DFT results

At the r²SCAN+rVV10 level, a neutral Mg atom on Al's site in bare AlN(112̄0) (simulation cell of area 1.07 nm²) (remark: a state is metallic, and so sensitive to the k-mesh; charges from the smooth valence density) shows a Bader charge of the Mg atom (in the third atomic layer) of 1.61 e.

According to r²SCAN+rVV10, the Mg interstitial in orthorhombic diantimony triselenide has a Bader charge of the Mg atom (defect charge +2) of 1.66 e and a Bader charge of the Mg atom (defect charge 0) of 1.62 e.